First-principles data

[MACE-MPA-0 (machine-learned potential)] monoclinic AlIn₅SbAs₅ (Pm): shear modulus (Hill average) = 20.91 GPa, Young's modulus (Hill average) = 55.23 GPa, Poisson's ratio (Hill average) = 0.321, Vickers hardness (empirical estimate) = 3.158 GPa, longitudinal speed of sound in a polycrystal = 3.931 km/s, transverse speed of sound in a polycrystal = 2.020 km/s
[GFN1-xTB (tight binding)] orthorhombic SiGe (I2₁2₁2₁): shear modulus (Hill average) = 39.95 GPa, Young's modulus (Hill average) = 102.3 GPa, Poisson's ratio (Hill average) = 0.280, Vickers hardness (empirical estimate) = 6.032 GPa, longitudinal speed of sound in a polycrystal = 6.011 km/s, transverse speed of sound in a polycrystal = 3.322 km/s
[MEAM (force field)] tetragonal Mn₃FeCo₁₂ (P4/mmm): shear modulus (Hill average) = 75.30 GPa, Young's modulus (Hill average) = 200.1 GPa, elastic constant C11 = 263.5 GPa, elastic constant C12 = 162.6 GPa, elastic constant C13 = 159.6 GPa, elastic constant C33 = 263.2 GPa
[Stillinger-Weber (force field)] trigonal Cd₄SSeTe₂ (P3m1), P3m1 ordered phase, 30% dissimilar pairs: shear modulus (Hill average) = 25.21 GPa, Young's modulus (Hill average) = 64.40 GPa, elastic constant C11 = 81.37 GPa, elastic constant C12 = 31.95 GPa, elastic constant C13 = 29.32 GPa, elastic constant C33 = 90.23 GPa
[PET-OMat-S (machine-learned potential)] tetragonal MnCoPt₆ (P4mm): shear modulus (Hill average) = 74.89 GPa, Young's modulus (Hill average) = 200.0 GPa, elastic constant C11 = 268.7 GPa, elastic constant C12 = 171.0 GPa, elastic constant C13 = 168.0 GPa, elastic constant C33 = 267.6 GPa
[rigid-ion Morse (force field)] ZnSnO3 (R32): shear modulus (Hill average) = 75.65 GPa, Young's modulus (Hill average) = 196.1 GPa, elastic constant C11 = 268.8 GPa, elastic constant C12 = 112.8 GPa, elastic constant C13 = 97.70 GPa, elastic constant C33 = 285.8 GPa
[DFT (PBE)] trigonal K₂PdC₂ (P-3m1): shear modulus (Hill average) = 15.28 GPa, Young's modulus (Hill average) = 39.95 GPa, elastic constant C11 = 37.17 GPa, elastic constant C12 = 16.19 GPa, elastic constant C13 = 10.47 GPa
[SevenNet-0+D3(BJ) (machine-learned potential)] trigonal YInGa₂O₆ (P-3m1): shear modulus (Hill average) = 63.11 GPa, Young's modulus (Hill average) = 167.9 GPa, elastic constant C11 = 232.7 GPa, elastic constant C12 = 129.3 GPa, elastic constant C13 = 130.8 GPa, elastic constant C33 = 238.0 GPa
[MACE-MPA-0 (machine-learned potential)] monoclinic Co₃Fe (C2/m): shear modulus (Hill average) = 56.94 GPa, Young's modulus (Hill average) = 152.6 GPa, Poisson's ratio (Hill average) = 0.340, longitudinal speed of sound in a polycrystal = 5.222 km/s, transverse speed of sound in a polycrystal = 2.571 km/s, elastic Debye temperature = 384.0 K
[PET-OMAD-S (machine-learned potential)] rhombohedral InB₄Sb₅ (R3m): shear modulus (Hill average) = 22.13 GPa, Young's modulus (Hill average) = 59.91 GPa, elastic constant C11 = 137.5 GPa, elastic constant C12 = 39.46 GPa, elastic constant C13 = 45.55 GPa, elastic constant C33 = 88.17 GPa
[PET-OMat-S (machine-learned potential)] trigonal MoSi₂C₃ (P3m1): shear modulus (Hill average) = 86.32 GPa, Young's modulus (Hill average) = 227.8 GPa, elastic constant C11 = 358.1 GPa, elastic constant C12 = 126.4 GPa, elastic constant C13 = 114.6 GPa, elastic constant C33 = 472.3 GPa
[PET-OMat-S (machine-learned potential)] rhombohedral Y₅Ga₂N₇ (R3m): shear modulus (Hill average) = 34.75 GPa, Young's modulus (Hill average) = 94.50 GPa, elastic constant C11 = 168.8 GPa, elastic constant C12 = 87.71 GPa, elastic constant C13 = 71.37 GPa, elastic constant C33 = 215.4 GPa